When ordered ZnS0.5Se0.5 in P3m1, No. 156 (+0.75% isotropic strain within the (0001) plane) is calculated with GGA-PBEsol, the hole conductivity effective mass (directional harmonic mean) is 0.319 m_0, the strain energy per atom is 0.777 meV atom⁻¹ and the mean in-plane stress σ∥ (positive = tensile) is 1.050 GPa. When TiCl3 in P-31m (on the lattice of ZrCl3) is calculated with PBE+D3(BJ), the N(EF) is 0.654 states/eV per atom, the spin polarisation of the electronic states near the Fermi level is 100 % and the largest local magnetic moment (spin contribution) is 0.846 μ_B. We ran GGA-PBE on PtNi3Ge2Si2 in Pm (-1% uniaxial strain along [010]) and found that its electronic density of states near the Fermi level (within about 0.4 eV) is 0.306 states/eV per atom. We ran PET-MAD-S 1.6+D3(BJ) (machine-learned potential) on Sn2Ge2SSe7 in Cm, No. 8 (uniaxial strain ε = +1% along [001]) and found that its average volume per atom is 24.2 Å³ per atom. When ordered Sn0.5Ge0.5O2 in P-421m, No. 113 is calculated with HSE, the calculated Eg is 2.83 eV. When FeGe2 in Fmmm, No. 69 (-1% isotropic strain within the (110) plane) is calculated with GGA-PBEsol, the average volume per atom is 13.6 Å³ per atom. We ran GFN1-xTB (tight binding) on rock-salt VC in Fm-3m (-2% biaxial strain in the (001) plane) and found that its lowest zone-centre optic mode frequency (negative when imaginary) is 385.9 cm⁻¹. When SiO2 in Pccn, No. 56 (+1.6% isotropic strain within the (100) plane) is calculated with MACE-MPA-0 (machine-learned potential), the strain energy per atom is 4.512 meV atom⁻¹ and the mean in-plane stress σ∥ (positive = tensile) is 3.236 GPa. When Sr3Ti2SnO9 in P4/mmm, No. 123 (uniaxial strain ε = +2.4% along [100]) is calculated with r²SCAN, the calculated lowest direct band-gap energy E_dir is 2.618 eV. We ran GGA-PBE on PtAg3 in Pm-3m and found that its nearest-neighbor distance averaged over all atoms is 2.891 Å, its a-axis length is 4.088 Å and its mean Ag-site bond distance (CN = 12) is 2.891 Å. When SrCdVO4 in I4mm, No. 107 is calculated with PET-OMat-S (machine-learned potential) (remark: doubtful: it relaxed to a cell whose proportions differ from the given one's by over 8%), the average volume per atom is 13.2 Å³ per atom. We ran DFT-LDA on RuRhAl in I4mm, No. 107 (fixed RuCuAl cell) and found that its calculated Eg is 0.00 eV. When HfSn3O8 in R-3m, No. 166 is calculated with GGA-PBE, the electron band mass is 0.36 m_0. We ran DFT-LDA on wurtzite CdS (remark: doubtful: it includes the strain energy of another functional's geometry) and found that its formation energy is -0.68 eV per atom. In the lab, CdS (P63mc) shows a formation enthalpy of -162 kJ/mol (α (hexagonal), 298 K). When Sc2GaAlO6 in Cm (+1.5% uniaxial strain along [100], other dimensions held) is calculated with GGA-PBEsol, the calculated lowest direct band-gap energy E_dir is 2.785 eV. We ran GGA-PBEsol on ordered Ge0.5Si0.5O2 in P21/c, No. 14 and found that its hole conductivity effective mass (directional harmonic mean) is 1.254 m_0.